Computed values

Formula; Space group; Functional; Remark; Result; observed
monoclinic Li32MoO64Ta31; Cm, No. 8; r2SCAN meta-GGA; the magnetic order is undecided; "highest magnetic moment on any atom 0.57 μ_B; magnetization 0.01 T"; -
tetragonal Co5FeGa4; P4/mmm, No. 123; r2SCAN meta-GGA; -; "highest magnetic moment on any atom 3.09 μ_B; magnetization 0.51 T; Fermi-level spin polarization magnitude 5 %; FM stabilisation energy against the most favourable competing order 118 meV per magnetic atom"; -
monoclinic CoTa5; C2/m, No. 12; r2SCAN meta-GGA; the magnetic order is undecided; "highest magnetic moment on any atom 1.46 μ_B; magnetization 0.00 T; Fermi-level spin polarization magnitude 0.00 %; FM stabilisation energy against the most favourable competing order -1 meV per magnetic atom"; -
MnIrO4; Cmmm; r²SCAN+rVV10; -; "highest magnetic moment on any atom 2.68 μ_B; magnetization 0.41 T; Fermi-level spin polarization magnitude 65 %; FM stabilisation energy against the most favourable competing order 10 meV per magnetic atom"; -
K4MnO4; P-1; r²SCAN+U; the magnetic order is undecided; "highest magnetic moment on any atom 2.40 μ_B; magnetization 0.21 T; FM stabilisation energy against the most favourable competing order 0.0 meV per magnetic atom"; -
cubic IrRu3; Fm-3m, No. 225; r2SCAN meta-GGA; -; "highest magnetic moment on any atom 1.40 μ_B; magnetization 1.01 T; Fermi-level spin polarization magnitude 17 %; FM stabilisation energy against the most favourable competing order 31 meV per magnetic atom"; -
tetragonal FeGa5Sc; P4/mmm, No. 123; r2SCAN meta-GGA; -; "highest magnetic moment on any atom 1.98 μ_B; magnetization 0.00 T; Fermi-level spin polarization magnitude 0.00 %; FM stabilisation energy against the most favourable competing order -201 meV per magnetic atom"; -
tetragonal Ca12Fe8O48Si3SnZr8; I-4, No. 82; r²SCAN+U; -; "highest magnetic moment on any atom 3.78 μ_B; magnetization 0.00 T; FM stabilisation energy against the most favourable competing order -14 meV per magnetic atom"; -
orthorhombic Ir6Ti5V; Immm, No. 71; r2SCAN meta-GGA; -; "highest magnetic moment on any atom 1.50 μ_B; magnetization 0.00 T; Fermi-level spin polarization magnitude 0.00 %; FM stabilisation energy against the most favourable competing order -29 meV per magnetic atom"; -
tetragonal Co3Fe2Mn; P4/mmm, No. 123; OFR2; -; "highest magnetic moment on any atom 3.15 μ_B; magnetization 2.39 T; Fermi-level spin polarization magnitude 46 %; FM stabilisation energy against the most favourable competing order 151 meV per magnetic atom"; -
tetragonal MnO4Ti2; I4_1/a, No. 88; r²SCAN+U+rVV10; the magnetic order is undecided; "highest magnetic moment on any atom 4.04 μ_B; magnetization 0.43 T; FM stabilisation energy against the most favourable competing order -21 meV per magnetic atom"; -
Heusler MnNi2Sn; Fm-3m, No. 225; r2SCAN meta-GGA; -; "highest magnetic moment on any atom 3.84 μ_B; magnetization 0.95 T; Fermi-level spin polarization magnitude 22 %; FM stabilisation energy against the most favourable competing order 83 meV per magnetic atom"; saturation magnetisation = 0.754 T (full Heusler, approximate value)
tetragonal Al2Co3Mn; P4/mmm, No. 123; r2SCAN meta-GGA; the magnetic order is undecided; "highest magnetic moment on any atom 3.16 μ_B; magnetization 0.00 T; Fermi-level spin polarization magnitude 0.00 %; FM stabilisation energy against the most favourable competing order -4 meV per magnetic atom"; -
cubic AcO3V; Pm-3m, No. 221; r²SCAN+rVV10; -; "highest magnetic moment on any atom 1.36 μ_B; magnetization 0.00 T; Fermi-level spin polarization magnitude 0.00 %; FM stabilisation energy against the most favourable competing order -91 meV per magnetic atom"; -
hexagonal Co4LaNi; P-6m2, No. 187; r2SCAN meta-GGA; -; "highest magnetic moment on any atom 1.82 μ_B; magnetization 0.88 T; Fermi-level spin polarization magnitude 61 %; FM stabilisation energy against the most favourable competing order 37 meV per magnetic atom"; -
CrB-type CoY; -; r2SCAN meta-GGA; -; "highest magnetic moment on any atom 1.48 μ_B; magnetization 0.00 T; Fermi-level spin polarization magnitude 0.00 %; FM stabilisation energy against the most favourable competing order -65 meV per magnetic atom"; CoY (amorphous): saturation moment per atom = 0.3 μB (film, 4.2 K)